Relaxed structures from a DFT study of these cases:
- Al on In's site with added F near the interface of amorphous HfO2 on amorphous In2O3
- Al on In's site near the interface of amorphous HfO2 on amorphous In2O3

They can include metastable forms and reference structures, such as a clean host or a free molecule. Learned potentials proposed many of the starting structures, and made any amorphous part.

A periodic cell (AlFHf40In51O158, charge +1), relaxed in r2SCAN:
251
Lattice="11 0 0 0 11 0 0 0 26.2338" pbc="T T T"
O 10.886 9.51 0.01
Hf 7.71 8.15 0.206
Hf 5.547 5.509 0.309
O 9.517 7.175 0.281
O 5.825 9.489 0.271
O 10.959 4.596 0.444
O 3.861 6.476 0.535
In 9.828 0.245 0.635
O 1.061 0.866 0.565
In 1.782 5.719 0.62
O 7.726 0.888 0.753
O 2.708 3.706 0.997
O 2.784 9.713 1.106
In 5.721 0.374 1.393
In 0.759 2.92 1.398
In 4.292 8.318 1.411
O 3.781 1.312 1.598
O 6.485 7.216 1.644
O 8.661 9.367 1.658
O 9.898 2.009 1.887
In 10.714 8.352 1.88
In 7.922 2.886 2.041
O 5.57 4.636 2.093
O 1.516 7.31 2.101
In 2.122 0.189 2.434
O 6.098 2.049 2.652
In 4.182 3.105 2.7
O 1.031 4.825 2.911
O 8.223 4.72 3.116
O 0.188 10.232 3.058
O 5.612 10.205 3.239
O 1.379 1.998 3.292
In 7.463 9.205 3.305
In 6.45 5.974 3.449
O 4.251 7.527 3.406
In 10.146 5.368 3.6
O 10.003 7.483 3.721
In 2.357 6.484 3.812
In 10.297 1.461 3.903
O 8.254 1.996 4.107
O 3.509 4.54 4.193
O 7.112 7.616 4.496
O 2.69 10.592 4.484
In 6.35 0.973 4.574
O 4.364 2.029 4.665
O 10.421 3.462 4.731
In 1.564 3.658 4.67
In 4.252 9.076 4.857
O 7.891 10.425 4.939
In 0.805 9.629 4.998
O 2.245 8.096 5.317
O 6.412 5.052 5.426
In 8.299 3.644 5.461
O 1.295 5.634 5.608
In 8.92 7.568 5.599
O 10.736 0.517 5.695
O 9.25 5.545 5.713
In 4.809 3.737 5.828
In 3.21 0.911 6.104
O 6.702 2.434 6.236
O 5.111 10.702 6.174
O 10.353 8.934 6.417
O 1.855 2.625 6.456
In 8.998 10.63 6.64
O 4.632 7.925 6.662
In 2.649 6.792 7.03
In 10.772 5.047 7.073
In 6.045 6.356 7.159
O 7.607 7.922 7.187
O 4.194 5.21 7.262
O 9.688 3.173 7.441
In 0.339 1.638 7.529
O 4.205 2.318 7.52
O 1.929 10.957 7.601
In 6.04 1.403 7.902
In 5.79 9.354 7.85
O 7.456 10.811 8.089
O 1.588 5.14 8.19
O 10.164 6.643 8.348
O 10.187 0.091 8.39
In 0.259 9.177 8.425
In 2.977 3.693 8.51
O 7.304 5.186 8.616
O 1.749 7.807 8.642
In 8.286 7.218 9.107
O 6.019 7.702 9.131
O 4.803 10.947 9.057
In 8.71 3.559 9.331
O 1.509 2.236 9.363
In 2.793 0.519 9.458
O 6.629 2.391 9.647
In 0.745 6.158 9.806
O 9.598 8.928 9.767
O 10.45 4.472 9.987
In 8.695 10.878 10.041
O 4.044 4.165 10.199
In 6.044 4.471 10.197
F 1.566 9.999 10.322
O 9.351 1.881 10.572
In 5.612 0.81 10.931
O 6.822 10.042 10.925
In 0.328 2.947 11.081
O 3.677 7.385 11.1
O 7.95 7.311 11.209
In 5.775 8.006 11.194
O 3.58 1.059 11.345
O 7.852 4.271 11.303
O 1.646 4.879 11.522
O 0.499 7.355 11.535
O 5.763 5.886 11.749
In 2.211 8.546 11.812
In 9.64 8.35 11.877
In 3.69 5.383 11.973
O 9.25 10.487 12.163
In 8.313 2.592 12.426
O 6.752 1.216 12.56
O 0.827 1.584 12.677
In 7.685 5.838 12.784
O 10.218 3.715 12.883
O 0.854 9.909 12.904
In 0.206 5.548 12.975
In 2.994 2.213 13.053
O 4.475 3.63 13.093
O 5.912 8.671 13.211
In 7.296 10.266 13.241
Al 10.533 0.196 13.318
O 9.503 6.785 13.411
O 3.221 8.924 13.565
O 10.746 9.204 13.593
O 9.337 1.473 13.937
O 3.958 6.013 14.123
O 7.263 3.53 14.174
O 1.644 3.866 14.158
O 3.617 0.948 14.566
Hf 0.128 2.625 14.589
O 6.634 6.075 14.574
Hf 4.599 7.984 14.72
In 2.216 10.368 14.724
Hf 5.399 4.275 14.797
O 0.751 6.383 14.803
O 8.608 9.031 14.825
O 0.412 0.504 14.967
O 6.915 0.297 15.145
Hf 10.4 7.953 15.33
Hf 2.431 5.459 15.52
Hf 7.933 2.159 15.589
O 9.687 3.563 15.662
O 1.205 8.802 15.687
O 3.601 3.816 15.917
O 6.109 8.391 15.969
O 3.822 9.715 16.072
Hf 4.9 0.552 16.178
O 5.898 2.558 16.196
O 9.23 6.447 16.313
O 3.351 7.12 16.311
O 0.938 2.351 16.547
Hf 7.152 6.818 16.471
Hf 8.067 10.031 16.523
O 9.134 0.796 16.56
O 5.717 5.309 16.698
O 10.07 9.381 16.954
Hf 9.373 4.657 17.309
Hf 2.318 8.522 17.338
Hf 0.072 0.713 17.372
O 1.733 4.997 17.356
O 8.011 3.156 17.463
O 6.235 10.696 17.486
O 3.668 1.127 17.613
Hf 2.574 3.074 17.642
O 7.865 8.326 17.789
O 1.513 10.385 17.871
Hf 6.234 3.943 18.002
O 0.666 7.454 18.063
O 7.645 5.561 18.259
O 4.399 3.393 18.549
O 10.611 4.407 18.783
O 8.473 10.356 18.829
O 1.506 1.649 18.94
Hf 9.964 8.584 18.865
O 10.094 1.519 19.017
Hf 6.566 9.647 19.135
O 3.173 9.014 19.183
Hf 1.209 5.804 19.335
Hf 2.92 0.122 19.37
O 5.832 7.807 19.372
O 2.132 3.868 19.627
O 3.142 6.245 19.558
O 9.052 7.158 19.912
O 4.957 10.69 19.918
Hf 0.251 2.895 20.125
O 6.121 4.441 20.081
Hf 7.137 6.371 20.216
O 10.502 9.897 20.272
Hf 8.944 0.577 20.425
Hf 4.088 3.642 20.521
Hf 4.019 7.643 20.505
O 7.206 1.776 20.596
O 0.485 7.431 20.585
O 3.667 1.676 20.786
O 7.181 10.217 21.065
O 0.293 4.903 21.166
O 1.934 10.723 21.212
O 9.595 2.457 21.33
O 8.425 5.108 21.3
Hf 5.625 0.752 21.536
O 5.474 6.63 21.517
Hf 0.859 9.072 21.735
Hf 7.443 3.464 21.837
Hf 9.902 6.508 21.831
O 1.097 2.449 21.991
O 3.202 4.706 21.972
O 7.797 7.573 21.995
O 2.78 8.033 22.044
O 5.372 2.83 22.153
O 9.323 0.106 22.38
O 10.015 8.502 22.633
O 4.261 10.903 22.734
Hf 2.485 1.05 22.816
Hf 8.048 9.54 22.882
Hf 1.326 4.437 23.007
O 6.464 4.764 23.207
O 0.66 6.455 23.179
Hf 10.242 1.764 23.281
Hf 6.49 6.787 23.38
O 6.787 0.307 23.521
O 8.227 2.764 23.513
Hf 4.44 4.387 23.611
O 6.169 8.816 23.659
O 0.828 0.574 23.827
O 2.999 2.811 23.811
O 1.157 9.017 23.825
O 9.223 6.265 23.901
O 10.772 3.635 24.009
O 4.572 6.423 23.997
Hf 2.624 7.293 24.02
O 2.5 5.216 24.493
Hf 5.037 10.3 24.544
Hf 10.47 7.862 24.683
O 8.594 9.012 24.799
O 3.154 0.436 24.868
O 3.519 8.91 24.92
O 9.368 1.108 25.022
Hf 7.442 1.759 25.101
In 9.407 4.718 25.311
O 6.9 6.553 25.425
O 4.974 3.889 25.516
Hf 1.782 10.106 25.536
O 5.491 1.136 25.583
O 1.26 7.339 25.609
In 3.542 2.256 25.875
O 7.848 3.588 26.187

A periodic cell (AlFHf40In51O158, charge +1), relaxed in r2SCAN:
251
Lattice="11 0 0 0 11 0 0 0 26.2338" pbc="T T T"
O 10.896 9.508 0.016
Hf 7.715 8.167 0.198
O 5.843 9.498 0.244
Hf 5.534 5.517 0.301
O 9.516 7.169 0.262
O 10.968 4.605 0.46
O 3.86 6.502 0.539
In 9.834 0.249 0.608
O 1.081 0.854 0.564
In 1.781 5.741 0.648
O 7.734 0.897 0.736
O 2.718 3.718 0.991
O 2.807 9.7 1.107
In 5.733 0.379 1.373
In 0.778 2.92 1.402
In 4.339 8.332 1.436
O 3.789 1.311 1.582
O 8.677 9.38 1.644
O 6.502 7.254 1.669
O 9.923 2.001 1.86
In 10.705 8.367 1.904
In 7.947 2.873 2.031
O 5.56 4.655 2.085
O 1.489 7.312 2.137
In 2.143 0.175 2.435
O 6.106 2.059 2.625
In 4.183 3.107 2.69
O 1.048 4.82 2.92
O 8.216 4.692 3.147
O 0.21 10.222 3.1
O 5.64 10.174 3.187
O 1.402 1.987 3.292
In 7.487 9.152 3.293
O 4.255 7.505 3.412
In 6.442 5.968 3.456
In 10.153 5.351 3.594
O 9.883 7.444 3.667
In 2.36 6.476 3.834
In 10.32 1.407 3.873
O 8.283 1.94 4.054
O 3.508 4.536 4.198
In 6.376 0.941 4.519
O 7.054 7.615 4.537
O 2.74 10.566 4.456
O 4.378 2.025 4.621
O 10.421 3.429 4.684
In 1.56 3.647 4.688
In 4.29 9.05 4.861
O 7.922 10.383 4.918
In 0.867 9.65 5.065
O 2.268 8.078 5.342
In 8.333 3.607 5.418
O 6.425 5.04 5.425
O 1.28 5.619 5.632
In 8.883 7.52 5.596
O 10.751 0.492 5.689
O 9.277 5.51 5.749
In 4.823 3.729 5.804
In 3.252 0.913 6.06
O 5.178 10.698 6.109
O 6.733 2.415 6.154
O 10.34 8.865 6.372
O 1.857 2.614 6.472
In 9.022 10.594 6.622
O 4.659 7.904 6.662
In 2.67 6.761 7.048
In 10.775 5 7.134
In 6.048 6.31 7.165
O 7.616 7.862 7.241
O 4.205 5.184 7.272
O 4.261 2.321 7.449
O 9.697 3.097 7.416
In 0.366 1.544 7.536
O 1.984 10.92 7.472
In 6.067 1.335 7.77
In 5.844 9.29 7.84
O 7.484 10.768 8.073
O 1.625 5.096 8.199
O 10.196 6.664 8.408
In 0.07 8.866 8.431
O 10.224 10.947 8.378
In 2.979 3.594 8.493
O 7.315 5.148 8.625
O 1.784 7.776 8.676
O 4.803 10.882 8.901
In 8.235 7.13 9.186
O 5.96 7.634 9.16
O 1.559 2.104 9.345
In 8.712 3.45 9.317
In 2.762 0.291 9.385
O 6.652 2.36 9.519
O 9.495 8.846 9.838
O 10.501 4.337 9.879
In 0.814 6.048 9.856
In 8.728 10.803 10.054
O 4.022 4.062 10.221
In 6.021 4.417 10.173
O 1.433 9.766 10.349
O 9.351 1.781 10.583
In 5.661 0.757 10.712
O 6.771 9.985 10.865
F 0.604 10.792 11.04
In 0.413 2.882 11.074
O 3.658 0.841 11.207
In 5.646 7.945 11.207
O 7.831 4.199 11.274
O 7.888 7.256 11.277
O 3.497 7.386 11.309
O 0.356 7.181 11.53
O 1.622 4.81 11.554
O 5.71 5.834 11.727
In 3.643 5.359 11.995
In 9.594 8.293 11.965
In 1.915 8.42 12.14
O 9.052 10.355 12.268
In 8.3 2.505 12.404
O 6.598 1.268 12.458
O 1.224 1.849 12.746
O 10.183 3.597 12.815
In 7.656 5.75 12.776
In 3.282 2.025 12.86
O 4.427 3.667 13.133
In 0.152 5.457 13.056
O 5.793 8.681 13.191
In 7.062 10.33 13.16
O 0.102 9.176 13.403
O 9.459 6.753 13.496
O 3.12 9.076 13.627
Al 10.013 10.674 13.813
O 9.266 1.391 13.967
O 7.229 3.501 14.133
O 3.989 6.075 14.182
O 1.348 4.133 14.379
Hf 0.151 2.526 14.486
O 3.669 0.95 14.582
O 6.701 6.012 14.601
O 0.899 6.649 14.639
O 8.904 9.473 14.719
Hf 5.382 4.314 14.82
Hf 4.537 8.097 14.787
In 2.176 10.467 14.82
O 0.315 0.392 14.925
O 6.873 0.326 15.126
Hf 10.514 8.036 15.222
Hf 2.409 5.517 15.521
Hf 7.937 2.2 15.579
O 9.699 3.531 15.621
O 6.255 8.442 15.822
O 1.226 8.887 15.801
O 3.566 3.859 15.904
O 3.861 9.75 16.104
Hf 4.916 0.607 16.202
O 5.892 2.605 16.216
O 9.262 6.516 16.273
O 3.367 7.19 16.366
O 0.985 2.241 16.473
Hf 7.175 6.815 16.468
Hf 8.055 10.078 16.546
O 9.106 0.83 16.592
O 5.693 5.356 16.72
O 10.07 9.439 16.98
Hf 9.414 4.681 17.236
O 1.673 5.024 17.343
Hf 0.053 0.708 17.42
O 8.022 3.218 17.435
Hf 2.321 8.531 17.434
O 6.24 10.717 17.489
O 3.658 1.169 17.625
Hf 2.548 3.102 17.613
O 7.857 8.352 17.77
O 1.526 10.41 17.928
Hf 6.237 3.978 18.002
O 0.664 7.482 18.101
O 7.667 5.592 18.238
O 4.378 3.444 18.527
O 10.588 4.417 18.77
O 8.452 10.382 18.83
O 1.48 1.689 18.933
Hf 9.953 8.608 18.857
O 10.076 1.542 19.029
O 3.204 9.062 19.241
Hf 6.55 9.677 19.154
Hf 1.185 5.82 19.348
Hf 2.922 0.172 19.388
O 5.83 7.834 19.38
O 3.116 6.298 19.525
O 2.121 3.901 19.618
O 9.055 7.173 19.907
O 4.973 10.764 19.905
Hf 0.235 2.925 20.128
O 6.122 4.464 20.067
Hf 7.147 6.391 20.201
O 10.492 9.914 20.268
Hf 8.932 0.599 20.434
Hf 4.076 3.667 20.504
Hf 4.019 7.644 20.527
O 7.203 1.801 20.591
O 0.487 7.445 20.615
O 3.644 1.714 20.794
O 7.177 10.241 21.071
O 0.281 4.922 21.165
O 1.921 10.752 21.216
O 9.583 2.483 21.332
O 8.419 5.134 21.299
Hf 5.626 0.786 21.548
O 5.485 6.633 21.516
Hf 0.854 9.096 21.742
Hf 7.445 3.487 21.833
Hf 9.894 6.534 21.837
O 1.087 2.476 21.993
O 3.199 4.735 21.958
O 7.801 7.6 21.985
O 5.37 2.858 22.141
O 2.777 8.043 22.055
O 9.323 0.127 22.379
O 10.016 8.526 22.64
O 4.255 10.918 22.723
Hf 2.477 1.069 22.819
Hf 8.05 9.558 22.885
Hf 1.32 4.456 23.011
O 6.468 4.774 23.213
O 0.639 6.462 23.203
Hf 10.239 1.791 23.279
Hf 6.512 6.793 23.38
O 6.783 0.326 23.51
O 8.223 2.776 23.505
Hf 4.439 4.407 23.599
O 6.177 8.827 23.652
O 0.82 0.595 23.823
O 2.999 2.83 23.805
O 1.161 9.03 23.831
O 9.191 6.29 23.895
O 10.764 3.663 24.015
O 4.585 6.437 23.997
Hf 2.633 7.306 24.03
O 2.509 5.231 24.483
Hf 5.04 10.309 24.533
Hf 10.476 7.876 24.688
O 8.603 9.037 24.802
O 3.152 0.445 24.861
O 3.531 8.923 24.911
O 9.366 1.125 25.01
Hf 7.441 1.784 25.097
In 9.414 4.762 25.331
O 6.892 6.57 25.436
O 4.975 3.901 25.504
O 5.492 1.149 25.569
O 1.272 7.353 25.618
Hf 1.798 10.105 25.551
In 3.547 2.264 25.867
O 7.858 3.605 26.186

A periodic cell (AlFHf40In51O158, net moment 1 μB), relaxed in r2SCAN:
251
Lattice="11 0 0 0 11 0 0 0 26.2338" pbc="T T T"
O 10.883 9.484 0.018
O 9.516 7.128 0.241
Hf 7.717 8.14 0.206
O 5.843 9.471 0.237
Hf 5.563 5.488 0.323
O 10.992 4.579 0.428
O 3.884 6.469 0.529
In 9.836 0.237 0.605
O 1.071 0.821 0.57
In 1.801 5.714 0.602
O 7.734 0.873 0.73
O 2.723 3.688 0.993
O 2.806 9.667 1.113
In 5.735 0.347 1.379
In 0.774 2.909 1.424
In 4.346 8.3 1.435
O 3.785 1.275 1.588
O 6.505 7.199 1.646
O 8.682 9.339 1.65
O 9.916 1.979 1.871
In 10.73 8.348 1.922
In 7.941 2.862 2.041
O 5.568 4.62 2.103
O 1.506 7.261 2.105
In 2.136 0.141 2.451
O 6.106 2.025 2.621
In 4.189 3.072 2.699
O 1.035 4.766 2.905
O 8.242 4.71 3.056
O 0.219 10.182 3.117
O 5.655 10.144 3.184
O 1.389 1.949 3.29
In 7.514 9.153 3.322
O 4.271 7.477 3.401
In 6.481 5.938 3.461
In 10.156 5.323 3.605
O 9.96 7.432 3.698
In 2.366 6.44 3.812
In 10.299 1.38 3.892
O 8.264 1.96 4.064
O 3.505 4.508 4.192
In 6.368 0.923 4.538
O 7.128 7.579 4.519
O 2.735 10.536 4.463
O 4.371 1.999 4.626
O 10.423 3.396 4.703
In 1.565 3.603 4.678
In 4.279 9.015 4.862
O 7.947 10.398 4.923
In 0.869 9.626 5.117
O 2.279 8.034 5.314
O 6.436 5 5.421
In 8.34 3.564 5.49
O 1.28 5.58 5.592
In 8.952 7.511 5.623
O 10.723 0.466 5.697
O 9.274 5.485 5.7
In 4.818 3.702 5.814
In 3.241 0.866 6.083
O 5.163 10.667 6.093
O 6.717 2.381 6.177
O 1.848 2.545 6.442
O 10.391 8.848 6.471
O 4.67 7.871 6.647
In 9.026 10.527 6.665
In 2.659 6.686 7.017
In 10.782 4.958 7.079
In 6.063 6.287 7.172
O 7.635 7.857 7.208
O 4.214 5.154 7.274
O 4.236 2.298 7.444
O 9.671 3.097 7.408
In 0.354 1.555 7.538
O 1.917 10.842 7.459
In 6.043 1.319 7.801
In 5.824 9.263 7.845
O 7.453 10.738 8.068
O 1.602 4.986 8.168
O 10.182 0.035 8.398
O 10.104 6.425 8.44
In 2.985 3.55 8.547
O 7.308 5.094 8.615
O 1.705 7.618 8.588
In 0.325 9.142 8.575
O 4.758 10.851 8.88
In 8.272 7.138 9.149
O 6.007 7.577 9.119
In 8.749 3.485 9.336
In 2.716 0.226 9.445
O 1.567 2.062 9.367
O 6.569 2.332 9.557
In 0.759 6.003 9.811
O 9.548 8.847 9.774
O 10.57 4.211 9.986
In 8.691 10.773 10.047
In 6.024 4.399 10.174
O 4.025 4.053 10.254
O 1.438 9.866 10.271
O 9.199 1.768 10.55
In 5.669 0.683 10.707
O 6.738 9.907 10.803
O 3.688 0.801 11.239
In 0.453 2.751 11.163
O 3.633 7.41 11.211
In 5.724 7.948 11.181
O 7.837 4.192 11.276
O 7.941 7.255 11.261
O 0.424 7.254 11.491
O 1.67 4.912 11.552
O 5.756 5.844 11.723
In 2.052 8.591 11.741
In 9.639 8.31 11.918
F 0.12 0.565 11.987
In 3.672 5.419 11.973
O 8.913 10.315 12.266
In 8.249 2.473 12.382
O 6.544 1.199 12.497
O 10.194 3.61 12.814
In 7.699 5.742 12.752
In 3.538 2.03 12.851
O 1.537 2.357 12.953
In 0.195 5.532 12.964
O 4.524 3.76 13.12
O 5.729 8.689 13.206
In 7.065 10.27 13.266
Al 10.254 10.929 13.368
O 9.513 6.719 13.472
O 2.985 9.044 13.519
O 10.893 9.22 13.458
O 9.277 1.432 13.938
O 7.223 3.483 14.123
O 3.987 6.109 14.203
Hf 0.146 2.622 14.469
O 1.12 4.441 14.55
O 3.757 0.908 14.551
O 6.766 5.995 14.591
O 0.928 6.799 14.748
Hf 4.431 8.123 14.727
In 2.156 10.476 14.718
O 0.38 0.493 14.767
Hf 5.417 4.34 14.82
O 8.505 9.126 14.822
O 6.866 0.369 15.167
Hf 10.324 8.111 15.16
Hf 7.941 2.231 15.582
O 9.656 3.555 15.647
Hf 2.447 5.562 15.591
O 1.152 8.847 15.725
O 3.521 3.848 15.869
O 6.012 8.377 15.917
O 3.74 9.794 16.074
Hf 4.898 0.622 16.206
O 5.877 2.639 16.222
O 9.249 6.527 16.291
Hf 7.131 6.866 16.429
O 3.326 7.243 16.395
O 0.96 2.3 16.473
Hf 8.038 10.116 16.526
O 9.128 0.853 16.563
O 5.662 5.388 16.705
O 10.056 9.468 16.911
Hf 9.383 4.718 17.247
Hf 0.036 0.772 17.41
O 1.74 5.062 17.413
Hf 2.279 8.581 17.417
O 7.997 3.234 17.459
O 6.201 10.699 17.489
O 3.653 1.195 17.643
Hf 2.537 3.118 17.625
O 7.839 8.387 17.758
O 1.499 10.452 17.857
Hf 6.216 4.012 17.992
O 0.656 7.525 18.148
O 7.628 5.628 18.227
O 4.357 3.488 18.526
O 10.595 4.445 18.763
Hf 9.91 8.626 18.804
O 8.449 10.407 18.818
O 1.463 1.701 18.931
O 10.061 1.564 19.031
Hf 6.548 9.677 19.143
O 3.154 9.069 19.226
Hf 2.907 0.184 19.382
Hf 1.19 5.839 19.374
O 5.823 7.843 19.376
O 2.106 3.897 19.649
O 3.131 6.277 19.594
O 9.057 7.189 19.892
O 4.948 10.733 19.918
Hf 0.22 2.946 20.134
O 6.115 4.469 20.071
Hf 7.141 6.398 20.193
O 10.486 9.898 20.237
Hf 8.919 0.605 20.432
Hf 4.063 3.687 20.508
Hf 4.021 7.672 20.527
O 7.189 1.799 20.59
O 0.506 7.421 20.669
O 3.649 1.718 20.77
O 7.174 10.244 21.064
O 0.264 4.916 21.182
O 1.907 10.767 21.207
O 9.566 2.49 21.332
O 8.412 5.137 21.285
Hf 5.611 0.784 21.543
O 5.479 6.644 21.507
Hf 0.842 9.102 21.734
Hf 7.432 3.49 21.826
Hf 9.887 6.536 21.838
O 1.073 2.476 21.998
O 3.182 4.723 21.983
O 7.798 7.601 21.979
O 5.355 2.855 22.143
O 2.781 8.067 22.056
O 9.322 0.121 22.369
O 10.01 8.528 22.639
O 4.242 10.928 22.727
Hf 2.456 1.066 22.829
Hf 8.043 9.557 22.883
Hf 1.306 4.449 23.028
O 6.457 4.774 23.201
O 0.631 6.454 23.225
Hf 10.223 1.794 23.279
Hf 6.5 6.793 23.373
O 6.775 0.317 23.509
O 8.197 2.759 23.496
Hf 4.433 4.396 23.612
O 6.162 8.825 23.632
O 0.801 0.599 23.822
O 2.986 2.819 23.819
O 1.156 9.035 23.823
O 9.184 6.284 23.882
O 10.737 3.663 24.012
O 4.569 6.432 23.97
Hf 2.63 7.305 24.017
O 2.498 5.226 24.506
Hf 5.033 10.3 24.531
Hf 10.476 7.868 24.683
O 8.589 9.019 24.798
O 3.136 0.425 24.868
O 3.532 8.909 24.906
O 9.356 1.119 25.008
Hf 7.432 1.778 25.102
In 9.405 4.782 25.352
O 6.888 6.555 25.419
O 4.981 3.883 25.506
O 5.486 1.13 25.574
O 1.286 7.373 25.615
Hf 1.796 10.074 25.569
In 3.545 2.24 25.878
O 7.849 3.599 26.184

A periodic cell (AlFHf40In51O158, charge -1), relaxed in r2SCAN:
251
Lattice="11 0 0 0 11 0 0 0 26.2338" pbc="T T T"
O 10.883 9.491 0.024
Hf 7.711 8.141 0.213
Hf 5.541 5.507 0.314
O 9.512 7.149 0.267
O 5.828 9.479 0.253
O 10.974 4.576 0.42
O 3.858 6.479 0.536
In 9.827 0.236 0.613
O 1.064 0.84 0.565
In 1.779 5.714 0.631
O 7.728 0.863 0.729
O 2.711 3.694 0.993
O 2.792 9.691 1.11
In 5.728 0.358 1.383
In 0.759 2.911 1.411
In 4.318 8.311 1.434
O 3.78 1.29 1.593
O 6.481 7.21 1.644
O 8.669 9.346 1.665
O 9.899 1.984 1.87
In 10.72 8.357 1.922
In 7.934 2.888 2.037
O 5.566 4.636 2.095
O 1.511 7.293 2.11
In 2.126 0.163 2.448
O 6.102 2.044 2.614
In 4.183 3.094 2.695
O 1.028 4.799 2.889
O 8.255 4.755 3.006
O 0.207 10.205 3.103
O 5.646 10.178 3.209
O 1.376 1.973 3.28
In 7.503 9.185 3.34
O 4.259 7.518 3.408
In 6.498 5.951 3.45
In 10.152 5.347 3.616
O 9.994 7.459 3.728
In 2.36 6.471 3.821
In 10.285 1.411 3.892
O 8.25 2.006 4.069
O 3.497 4.535 4.178
In 6.357 0.963 4.544
O 7.156 7.587 4.514
O 2.719 10.569 4.471
O 4.366 2.028 4.63
O 10.415 3.422 4.689
In 1.556 3.636 4.666
In 4.266 9.056 4.87
O 7.932 10.443 4.928
In 0.849 9.644 5.094
O 2.272 8.066 5.319
O 6.449 5.014 5.408
In 8.34 3.583 5.521
O 1.266 5.605 5.591
In 8.968 7.529 5.648
O 10.71 0.492 5.689
O 9.274 5.502 5.71
In 4.811 3.734 5.811
In 3.225 0.9 6.098
O 5.144 10.716 6.119
O 6.705 2.402 6.192
O 1.843 2.57 6.413
O 10.388 8.897 6.466
O 4.679 7.919 6.648
In 9.006 10.556 6.675
In 2.66 6.709 7.017
In 10.771 5.004 7.124
O 4.218 5.207 7.221
In 6.069 6.329 7.16
O 7.628 7.901 7.207
O 9.649 3.131 7.402
In 0.345 1.593 7.518
O 4.225 2.341 7.462
O 1.917 10.902 7.501
In 6.018 1.339 7.813
In 5.801 9.306 7.87
O 7.441 10.773 8.088
O 1.606 5.025 8.179
O 10.161 0.088 8.389
O 10.145 6.578 8.378
In 2.984 3.576 8.591
O 7.321 5.176 8.611
O 1.746 7.681 8.581
In 0.343 9.191 8.561
O 4.755 10.866 8.945
O 6.021 7.641 9.147
In 8.291 7.196 9.155
O 1.482 2.154 9.319
In 8.694 3.494 9.328
In 2.687 0.316 9.513
O 6.653 2.421 9.514
In 0.785 6.1 9.806
O 9.566 8.895 9.771
O 10.469 4.383 9.911
O 4.039 4.398 10.128
In 8.735 10.835 10.069
In 6.041 4.506 10.193
O 1.387 9.927 10.275
O 9.326 1.835 10.604
In 5.685 0.824 10.724
O 3.772 1.522 10.877
O 6.775 10.028 10.872
In 0.378 2.943 11.075
O 3.614 7.443 11.195
In 5.705 7.985 11.198
O 7.83 4.25 11.297
O 7.944 7.331 11.266
O 1.631 4.858 11.538
O 0.48 7.264 11.525
O 5.75 5.888 11.795
In 2.083 8.674 11.814
In 9.71 8.353 11.906
In 3.649 5.436 11.995
O 9.111 10.404 12.224
In 8.299 2.559 12.429
O 6.633 1.266 12.484
F 2.628 10.725 12.454
O 1.159 1.929 12.716
In 3.24 1.971 12.83
In 7.694 5.829 12.785
O 10.157 3.691 12.859
In 0.216 5.534 13.049
O 4.397 3.652 13.116
O 5.735 8.766 13.191
In 7.113 10.329 13.177
O 9.498 6.819 13.467
O 0.07 9.225 13.463
O 2.966 8.567 13.73
Al 10.012 10.719 13.819
O 9.252 1.422 13.977
O 7.215 3.503 14.171
O 3.995 5.993 14.217
O 1.376 4.148 14.366
Hf 0.154 2.565 14.469
O 3.62 0.952 14.604
O 6.66 6.051 14.592
In 2.168 10.338 14.56
O 8.813 9.548 14.662
Hf 5.35 4.288 14.792
O 0.799 6.58 14.819
Hf 4.55 8.007 14.768
O 0.342 0.429 14.923
O 6.824 0.342 15.151
Hf 10.489 8.065 15.181
Hf 7.916 2.181 15.6
O 9.688 3.521 15.649
Hf 2.4 5.509 15.552
O 6.332 8.475 15.819
O 1.185 8.949 15.801
O 3.553 3.83 15.929
O 3.846 9.713 16.044
Hf 4.865 0.567 16.175
O 5.874 2.59 16.244
O 9.19 6.489 16.267
O 3.372 7.161 16.408
O 0.968 2.288 16.487
Hf 7.153 6.804 16.481
Hf 7.988 10.032 16.527
O 9.088 0.784 16.586
O 5.681 5.337 16.715
O 9.979 9.323 16.918
Hf 9.394 4.674 17.239
Hf 0.053 0.727 17.36
O 1.698 5.011 17.385
Hf 2.31 8.567 17.369
O 8.014 3.199 17.459
O 6.197 10.689 17.508
O 3.632 1.121 17.641
Hf 2.548 3.086 17.617
O 7.814 8.325 17.837
Hf 6.215 3.953 17.988
O 1.427 10.388 17.996
O 0.674 7.482 18.114
O 7.64 5.569 18.258
O 4.372 3.403 18.549
O 10.585 4.417 18.773
Hf 9.932 8.591 18.832
O 8.445 10.372 18.819
O 1.477 1.687 18.936
O 10.076 1.525 19.013
O 3.18 9.042 19.217
Hf 6.542 9.659 19.157
Hf 1.19 5.817 19.345
Hf 2.893 0.155 19.386
O 5.805 7.819 19.391
O 2.111 3.884 19.643
O 3.131 6.242 19.589
O 9.072 7.141 19.905
O 4.943 10.723 19.935
Hf 0.227 2.916 20.114
O 6.107 4.449 20.079
Hf 7.138 6.376 20.188
O 10.453 9.881 20.283
Hf 8.935 0.576 20.418
Hf 4.059 3.663 20.512
Hf 4.006 7.646 20.523
O 7.191 1.78 20.594
O 0.498 7.425 20.638
O 3.633 1.699 20.806
O 7.171 10.229 21.076
O 0.267 4.909 21.177
O 1.9 10.742 21.227
O 9.575 2.465 21.321
O 8.402 5.123 21.307
Hf 5.611 0.768 21.544
O 5.475 6.624 21.519
Hf 0.835 9.084 21.743
Hf 7.425 3.472 21.826
Hf 9.891 6.516 21.833
O 1.073 2.462 21.998
O 3.184 4.715 21.985
O 7.795 7.593 21.979
O 2.775 8.044 22.066
O 5.357 2.841 22.152
O 9.315 0.113 22.38
O 10.006 8.508 22.651
O 4.247 10.91 22.737
Hf 2.466 1.058 22.822
Hf 8.043 9.544 22.884
Hf 1.308 4.442 23.015
O 6.457 4.759 23.219
O 0.634 6.449 23.213
Hf 10.229 1.778 23.269
Hf 6.499 6.781 23.368
O 6.777 0.303 23.524
O 8.206 2.749 23.494
Hf 4.431 4.391 23.613
O 6.163 8.812 23.65
O 0.81 0.586 23.828
O 2.988 2.812 23.819
O 1.148 9.02 23.836
O 9.185 6.274 23.894
O 10.741 3.65 24.003
O 4.572 6.424 23.995
Hf 2.623 7.293 24.028
O 2.494 5.217 24.498
Hf 5.032 10.293 24.54
Hf 10.467 7.858 24.692
O 8.587 9.017 24.808
O 3.142 0.428 24.871
O 3.52 8.907 24.917
O 9.364 1.116 25.011
Hf 7.436 1.76 25.096
In 9.397 4.745 25.327
O 6.889 6.554 25.424
O 4.967 3.888 25.516
O 5.484 1.133 25.577
O 1.265 7.345 25.619
Hf 1.785 10.092 25.555
In 3.54 2.245 25.878
O 7.846 3.582 26.174
